* Zn₇Al (space group P6̄m2, No. 187): HSE06 hybrid DFT electronic DOS in a window of about ±0.2 eV centered on the Fermi energy 0.151 states/eV per atom
* SrMg₄AsP₇ (space group P1, No. 1): r2SCAN meta-GGA average electron effective mass 0.40 m_0
* Ba2ScAgO4 (space group P4/mmm): DFT-LDA calculated direct gap E_g,dir 2.111 eV
* Ca₂SrBr₆ (space group P6̄2m, No. 189): HSE06 hybrid DFT calculated band-gap energy 5.03 eV